Relaxed structures from a DFT study of P on B's site at the As core of the 90° Shockley partial in BAs (F-43m)

They can include metastable forms and reference structures, such as a clean host or a free molecule. Learned potentials proposed many of the starting structures, and made any amorphous part.

The defect in the dipole's cell (As288B287P), relaxed in r2SCAN:
576
Lattice="16.5858 -16.6472 0.0114 18.557 16.6472 -0.0169 0 0 13.5337" pbc="T T T"
As 17.336 -14.206 0.03
B 19.246 -13.496 0.028
As 13.288 -11.446 0.018
As 19.155 -11.425 0.019
B 15.24 -10.74 0.021
B 21.071 -10.706 0.013
As 9.279 -8.687 0.015
As 15.2 -8.659 0.016
As 21.039 -8.653 0.012
B 17.158 -7.969 0.016
As 17.169 -5.894 0.017
As 22.981 -5.923 0.015
B 24.934 -5.297 0.022
B 7.257 -5.173 0.01
B 13.259 -5.178 0.011
B 19.131 -5.205 0.017
As 30.658 -3.223 -0.003
As 7.191 -3.08 0.005
As 13.334 -3.091 0.012
As 19.187 -3.13 0.025
B 3.221 -2.43 0.028
B 15.346 -2.416 0.014
B 21.15 -2.427 0.04
As 21.35 -0.352 0.006
As 32.38 -0.375 -0.001
As 15.562 -0.341 0.026
B 1.01 0.355 0.048
B 17.544 0.352 0.012
As 17.782 2.425 0.013
As 23.705 2.386 0.003
As 30.003 2.371 0.017
As 6.492 2.487 0.008
As 12.06 2.552 0.025
B 25.815 2.988 0.007
B 19.771 3.121 0.012
B 31.944 3.125 0.013
B 13.996 3.177 0.011
As 25.843 5.116 0.001
As 14.074 5.226 0.008
As 19.883 5.196 0.009
B 27.837 5.833 0
B 16.017 5.904 0.007
B 21.866 5.879 0.011
As 16.053 7.964 0.006
As 21.903 7.963 0.007
B 12.194 8.638 0.008
B 17.994 8.661 0.004
B 23.874 8.651 0.007
As 12.192 10.677 0.018
As 17.98 10.731 0.003
As 23.859 10.749 0.003
B 14.113 11.376 -0.005
B 19.917 11.432 0.004
As 19.845 13.508 0.006
B 15.956 14.18 -0.001
B 26.95 -2.58 0.08
As 3.003 -0.338 0.075
B 6.744 0.392 0.081
As 25.055 -3.269 0.185
As 27.19 -0.58 0.313
B 11.6 0.569 0.299
B 9.948 0.564 0.994
As 9.325 2.54 1.527
As 10.301 -3.009 1.592
As 29.475 -0.547 1.553
B 7.363 5.965 1.644
As 14.413 -14.216 1.716
B 16.339 -13.502 1.718
As 16.238 -11.431 1.711
As 22.041 -11.399 1.696
B 12.256 -10.788 1.708
B 18.174 -10.733 1.71
As 12.234 -8.676 1.7
As 18.134 -8.662 1.706
As 23.931 -8.653 1.681
B 8.29 -7.969 1.707
B 14.209 -7.972 1.709
B 20.076 -7.965 1.704
B 25.876 -8.015 1.696
As 25.885 -5.991 1.717
As 14.223 -5.878 1.709
As 20.087 -5.901 1.706
As 8.289 -5.842 1.697
B 27.814 -5.324 1.74
B 16.205 -5.196 1.711
B 22.036 -5.221 1.703
B 10.279 -5.128 1.651
As 22.097 -3.156 1.709
As 4.247 -3.105 1.721
As 16.278 -3.116 1.716
B 29.718 -2.571 1.693
B 6.202 -2.367 1.732
B 12.381 -2.355 1.686
B 18.26 -2.422 1.718
As 24.191 -0.386 1.68
As 18.444 -0.347 1.715
B 20.426 0.345 1.7
B 33.248 0.346 1.7
B 14.686 0.364 1.73
As 26.73 2.303 1.748
As 14.893 2.439 1.705
As 20.719 2.416 1.704
As 3.643 2.453 1.712
B 28.875 2.974 1.7
B 16.854 3.127 1.706
B 22.754 3.092 1.711
B 5.519 3.193 1.691
B 11.175 3.305 1.685
As 28.826 5.112 1.693
As 16.96 5.199 1.7
As 22.847 5.176 1.703
As 11.203 5.308 1.692
B 24.856 5.827 1.707
B 13.141 5.934 1.696
B 18.922 5.893 1.7
As 24.876 7.949 1.697
As 13.161 7.97 1.7
As 18.964 7.969 1.698
B 15.091 8.657 1.697
B 20.923 8.664 1.698
As 15.078 10.712 1.697
As 20.911 10.746 1.697
B 16.999 11.419 1.695
B 22.865 11.455 1.697
As 16.928 13.486 1.692
B 18.838 14.2 1.696
As 18.63 16.291 1.708
As 27.825 -3.297 1.784
B 24.041 -2.47 1.752
As 12.723 -0.285 1.77
B 3.972 0.374 1.777
As 6.038 -0.267 1.873
B 26.168 0.273 1.854
As 9.843 -0.239 3.03
B 9.402 -2.301 3.293
B 30.251 0.306 3.334
B 8.349 3.276 3.25
As 8.33 5.297 3.314
As 17.334 -14.206 3.41
B 19.244 -13.493 3.411
As 13.281 -11.453 3.399
As 19.152 -11.428 3.401
B 15.236 -10.746 3.4
B 21.071 -10.723 3.394
As 9.278 -8.687 3.397
As 15.201 -8.664 3.398
As 21.036 -8.667 3.393
B 11.248 -7.958 3.387
B 17.158 -7.971 3.397
B 22.967 -7.984 3.378
As 17.174 -5.896 3.398
As 22.968 -5.945 3.39
As 11.254 -5.838 3.371
B 24.909 -5.318 3.39
B 13.248 -5.162 3.402
B 19.134 -5.203 3.396
B 7.309 -5.113 3.399
As 24.929 -3.298 3.412
As 30.647 -3.204 3.41
As 13.301 -3.066 3.412
As 19.211 -3.131 3.397
As 7.298 -2.976 3.395
B 3.201 -2.434 3.405
B 15.328 -2.408 3.412
B 21.172 -2.44 3.395
As 21.334 -0.364 3.386
As 32.286 -0.383 3.353
As 2.975 -0.342 3.423
B 23.293 0.303 3.367
B 0.997 0.355 3.404
B 11.785 0.394 3.445
B 17.536 0.355 3.425
As 17.783 2.427 3.401
As 23.704 2.366 3.417
As 29.969 2.378 3.378
As 12.022 2.481 3.374
As 6.47 2.555 3.397
B 13.971 3.141 3.393
B 19.774 3.122 3.396
B 31.928 3.114 3.381
As 25.839 5.123 3.421
As 14.062 5.205 3.387
As 19.886 5.199 3.392
B 27.837 5.833 3.392
B 16.009 5.892 3.391
B 21.872 5.885 3.392
B 10.25 5.965 3.376
As 10.255 7.987 3.388
As 16.047 7.956 3.388
As 21.911 7.975 3.388
B 12.198 8.633 3.394
B 17.989 8.656 3.389
B 23.889 8.671 3.387
As 12.196 10.664 3.409
As 17.974 10.728 3.387
As 23.887 10.782 3.384
B 14.106 11.387 3.393
B 19.91 11.428 3.387
As 19.833 13.503 3.385
B 15.946 14.182 3.38
B 26.829 -2.594 3.47
As 15.535 -0.333 3.45
B 25.808 3.004 3.454
As 26.516 -0.587 3.707
B 6.927 0.561 3.697
B 8.57 0.556 4.405
As 24.24 -0.551 4.949
As 9.188 2.521 4.929
As 10.288 -3.009 5.043
B 7.369 5.953 5.031
As 14.392 -14.221 5.096
B 16.326 -13.511 5.099
As 16.231 -11.436 5.095
As 22.037 -11.391 5.093
B 12.28 -10.754 5.09
B 18.169 -10.738 5.093
As 12.25 -8.659 5.08
As 18.13 -8.667 5.09
As 23.935 -8.656 5.065
B 8.288 -7.972 5.09
B 14.219 -7.963 5.088
B 20.071 -7.973 5.085
B 25.872 -7.991 5.084
As 25.874 -5.963 5.091
As 14.233 -5.876 5.086
As 20.081 -5.912 5.086
As 8.289 -5.849 5.087
B 27.811 -5.31 5.103
B 16.214 -5.195 5.089
B 22.025 -5.239 5.079
B 10.272 -5.129 5.068
As 27.801 -3.279 5.124
As 22.076 -3.187 5.08
As 4.227 -3.124 5.087
As 16.297 -3.118 5.091
B 24.014 -2.566 5.072
B 29.661 -2.499 5.085
B 6.16 -2.371 5.085
B 18.283 -2.423 5.089
B 12.331 -2.349 5.124
As 29.474 -0.407 5.068
As 18.48 -0.349 5.1
B 20.459 0.349 5.085
B 33.209 0.343 5.07
B 3.851 0.37 5.125
As 26.977 2.345 5.13
As 14.877 2.44 5.095
As 20.721 2.42 5.088
As 3.639 2.459 5.092
B 16.849 3.124 5.089
B 22.74 3.099 5.087
B 28.95 3.081 5.092
B 5.522 3.212 5.093
B 11.125 3.176 5.061
As 11.175 5.234 5.064
As 16.958 5.198 5.084
As 22.843 5.183 5.085
As 28.877 5.168 5.081
B 13.121 5.896 5.078
B 18.922 5.89 5.083
B 24.843 5.856 5.091
As 13.151 7.942 5.08
As 18.963 7.965 5.08
As 24.87 7.963 5.082
B 15.085 8.641 5.079
B 20.921 8.659 5.08
As 15.076 10.698 5.078
As 20.906 10.74 5.077
B 16.995 11.42 5.077
B 22.858 11.442 5.075
As 16.927 13.493 5.076
B 18.841 14.201 5.077
As 18.627 16.291 5.074
As 5.801 -0.288 5.175
As 12.489 -0.26 5.247
B 27.507 0.301 5.22
B 14.566 0.372 5.153
As 8.675 -0.268 6.408
B 9.134 -2.33 6.667
As 21.421 -0.369 6.742
B 23.459 0.309 6.73
As 23.744 2.376 6.746
B 8.345 3.256 6.662
As 8.321 5.282 6.718
As 17.332 -14.206 6.793
B 19.243 -13.497 6.793
As 13.285 -11.448 6.786
As 19.153 -11.426 6.785
B 15.238 -10.741 6.787
B 21.069 -10.706 6.78
As 9.281 -8.684 6.784
As 15.201 -8.659 6.783
As 21.038 -8.654 6.776
B 11.255 -7.967 6.77
B 17.16 -7.967 6.782
B 22.972 -7.969 6.76
As 11.269 -5.859 6.753
As 17.176 -5.891 6.782
As 22.982 -5.924 6.767
B 24.922 -5.27 6.778
B 7.257 -5.173 6.778
B 13.26 -5.177 6.777
B 19.139 -5.2 6.778
As 24.965 -3.226 6.763
As 30.645 -3.207 6.765
As 7.191 -3.08 6.772
As 13.336 -3.09 6.779
As 19.219 -3.126 6.78
B 26.894 -2.595 6.82
B 3.219 -2.43 6.793
B 15.348 -2.415 6.779
B 21.19 -2.439 6.77
As 32.328 -0.374 6.779
As 2.996 -0.339 6.834
As 15.567 -0.34 6.796
B 30.361 0.294 6.774
B 0.998 0.354 6.803
B 6.744 0.392 6.846
B 17.553 0.353 6.782
As 17.786 2.425 6.781
As 29.989 2.367 6.786
As 6.492 2.486 6.775
As 12.059 2.553 6.793
B 25.82 3.019 6.774
B 19.775 3.119 6.779
B 31.933 3.121 6.78
B 13.995 3.178 6.779
As 25.846 5.133 6.769
As 14.074 5.227 6.776
As 19.885 5.195 6.776
B 27.84 5.839 6.771
B 10.248 5.945 6.752
B 16.016 5.905 6.774
B 21.868 5.879 6.776
As 10.253 7.975 6.756
As 16.052 7.965 6.773
As 21.903 7.963 6.773
B 12.196 8.627 6.768
B 17.993 8.663 6.771
B 23.874 8.653 6.775
As 12.194 10.659 6.772
As 17.978 10.733 6.77
As 23.86 10.749 6.77
B 14.106 11.384 6.761
B 19.916 11.434 6.77
As 19.842 13.509 6.771
B 15.946 14.185 6.764
As 27.128 -0.585 6.993
B 11.598 0.57 7.067
B 9.948 0.564 7.762
As 9.324 2.54 8.295
As 23.93 -8.651 8.444
B 10.279 -5.127 8.418
As 10.301 -3.009 8.359
B 24.064 -2.461 8.432
B 7.362 5.966 8.411
As 14.415 -14.216 8.48
B 16.339 -13.501 8.483
As 16.239 -11.429 8.478
As 22.04 -11.399 8.461
B 12.257 -10.787 8.476
B 18.175 -10.731 8.476
As 12.235 -8.676 8.468
As 18.137 -8.66 8.472
B 8.291 -7.967 8.476
B 14.21 -7.971 8.475
B 20.079 -7.961 8.469
B 25.872 -8.009 8.462
As 25.882 -5.983 8.455
As 14.226 -5.877 8.475
As 20.093 -5.897 8.468
As 8.29 -5.842 8.464
B 27.819 -5.347 8.483
B 16.208 -5.194 8.474
B 22.043 -5.214 8.459
As 27.839 -3.337 8.481
As 4.246 -3.104 8.486
As 16.285 -3.114 8.477
As 22.115 -3.148 8.46
B 29.714 -2.563 8.47
B 6.201 -2.367 8.498
B 12.382 -2.355 8.452
B 18.272 -2.421 8.464
As 29.453 -0.535 8.457
As 24.267 -0.387 8.472
As 12.723 -0.284 8.537
As 18.479 -0.348 8.47
B 20.488 0.343 8.456
B 26.208 0.281 8.549
B 33.253 0.346 8.46
B 3.969 0.375 8.539
B 14.686 0.365 8.496
As 26.739 2.309 8.494
As 14.893 2.441 8.472
As 20.738 2.415 8.463
As 3.642 2.453 8.477
B 28.876 2.97 8.471
B 16.855 3.128 8.472
B 22.771 3.085 8.456
B 5.518 3.193 8.457
B 11.174 3.306 8.454
As 28.83 5.11 8.464
As 16.961 5.199 8.466
As 22.854 5.173 8.462
As 11.203 5.309 8.46
B 24.859 5.832 8.475
B 13.14 5.935 8.464
B 18.923 5.893 8.466
As 13.161 7.97 8.466
As 18.964 7.969 8.464
As 24.877 7.952 8.466
B 15.09 8.659 8.463
B 20.923 8.664 8.463
As 15.077 10.714 8.461
As 20.911 10.747 8.463
B 16.997 11.422 8.46
B 22.865 11.455 8.463
As 16.926 13.49 8.457
B 18.836 14.201 8.46
As 18.631 16.293 8.464
As 6.036 -0.267 8.637
As 9.843 -0.239 9.797
As 25.056 -3.281 10.009
B 8.348 3.277 10.017
B 22.975 -7.974 10.145
As 22.979 -5.928 10.145
As 11.254 -5.838 10.137
B 21.165 -2.424 10.13
B 9.402 -2.301 10.059
As 27.151 -0.58 10.13
As 32.352 -0.371 10.146
B 30.381 0.3 10.118
As 29.992 2.368 10.147
As 12.022 2.481 10.14
B 31.938 3.12 10.149
As 8.33 5.299 10.081
B 10.249 5.969 10.144
As 17.337 -14.204 10.175
B 19.246 -13.491 10.177
As 13.288 -11.451 10.166
As 19.155 -11.424 10.167
B 15.24 -10.743 10.167
B 21.075 -10.719 10.16
As 9.279 -8.688 10.165
As 15.203 -8.662 10.165
As 21.04 -8.661 10.157
B 11.249 -7.957 10.154
B 17.161 -7.97 10.163
As 17.174 -5.894 10.163
B 24.928 -5.304 10.155
B 13.249 -5.162 10.167
B 19.137 -5.202 10.158
B 7.309 -5.113 10.166
As 30.655 -3.207 10.172
As 13.303 -3.066 10.176
As 19.199 -3.128 10.153
As 7.297 -2.976 10.161
B 26.94 -2.585 10.177
B 3.202 -2.434 10.17
B 15.331 -2.407 10.173
As 21.38 -0.35 10.165
As 2.978 -0.341 10.186
As 15.543 -0.334 10.21
B 23.346 0.32 10.162
B 1.005 0.356 10.165
B 11.785 0.394 10.211
B 17.549 0.354 10.18
As 17.789 2.427 10.162
As 23.714 2.386 10.175
As 6.469 2.556 10.164
B 25.818 2.997 10.211
B 13.971 3.142 10.16
B 19.78 3.119 10.156
As 25.845 5.12 10.187
As 14.061 5.208 10.155
As 19.889 5.198 10.155
B 27.84 5.832 10.16
B 16.009 5.892 10.156
B 21.874 5.882 10.154
As 10.255 7.993 10.152
As 16.047 7.956 10.153
As 21.912 7.973 10.153
B 12.198 8.638 10.162
B 17.989 8.656 10.155
B 23.89 8.671 10.154
As 12.198 10.668 10.168
As 17.975 10.728 10.152
As 23.887 10.783 10.151
B 14.112 11.386 10.161
B 19.911 11.429 10.153
As 19.834 13.503 10.151
B 15.955 14.186 10.151
B 6.925 0.561 10.463
B 8.569 0.556 11.171
As 9.187 2.521 11.695
As 12.25 -8.66 11.847
As 23.938 -8.65 11.832
B 22.026 -5.268 11.849
B 10.272 -5.129 11.835
As 10.288 -3.009 11.809
As 29.564 -0.4 11.838
B 33.272 0.346 11.842
B 20.449 0.351 11.848
B 11.125 3.176 11.827
As 11.175 5.235 11.83
As 16.959 5.197 11.849
As 28.878 5.16 11.847
B 13.12 5.9 11.847
B 18.923 5.889 11.848
B 7.371 5.956 11.798
As 13.15 7.949 11.85
As 18.963 7.965 11.846
As 24.871 7.959 11.849
B 15.087 8.639 11.846
B 20.921 8.657 11.846
As 15.08 10.693 11.843
As 20.906 10.739 11.843
B 16.999 11.417 11.845
B 22.858 11.442 11.842
As 16.935 13.489 11.842
B 18.848 14.201 11.846
As 18.661 16.295 11.849
As 14.407 -14.22 11.864
B 16.335 -13.506 11.868
As 16.236 -11.433 11.862
As 22.039 -11.389 11.86
B 12.281 -10.756 11.856
B 18.172 -10.737 11.86
As 18.129 -8.667 11.857
B 8.288 -7.972 11.856
B 14.219 -7.963 11.854
B 20.072 -7.979 11.852
B 25.875 -7.984 11.85
As 14.232 -5.876 11.853
As 20.067 -5.921 11.854
As 25.889 -5.95 11.857
As 8.289 -5.849 11.853
B 27.824 -5.299 11.872
B 16.213 -5.195 11.855
As 27.825 -3.268 11.885
As 21.916 -3.228 11.854
As 4.227 -3.123 11.854
As 16.292 -3.118 11.856
B 29.692 -2.5 11.855
B 6.16 -2.37 11.851
B 18.277 -2.421 11.854
P 24.044 -2.433 11.859
B 12.332 -2.349 11.89
As 5.801 -0.288 11.942
As 18.476 -0.347 11.86
As 24.402 -0.222 11.862
B 3.85 0.371 11.892
B 14.569 0.371 11.915
As 26.984 2.312 11.885
As 14.878 2.439 11.86
As 20.718 2.423 11.853
As 3.64 2.46 11.859
B 16.851 3.123 11.852
B 22.736 3.106 11.853
B 28.956 3.068 11.854
B 5.523 3.214 11.86
As 22.841 5.185 11.851
B 24.844 5.849 11.857
As 12.49 -0.26 12.011
B 27.556 0.267 11.951
As 8.675 -0.268 13.175
B 9.134 -2.33 13.434
B 8.346 3.256 13.429
B 11.253 -7.969 13.536
B 22.976 -7.97 13.528
As 11.267 -5.86 13.519
B 23.316 0.319 13.521
B 30.44 0.304 13.518
As 8.322 5.283 13.484
B 10.249 5.947 13.517
As 10.255 7.978 13.523
